Simulation summary

bare amorphous InGaZnO4 substrate, surface O atom (bonded to Ga and In, and to Si of the adsorbate; 0.1 Å below the adsorbate-free surface's top heavy atom) beside intact adsorbed Si2Cl6, coverage 0.86 per nm² / r2SCAN+rVV10 (remark: one small patch, and a learned potential made the glass; at best metastable, as a reacted form is lower) / bonded O–Ga distance 1.89 angstrom / bonded O–In distance 2.17 angstrom / O–Si(ads) bond length 1.68 angstrom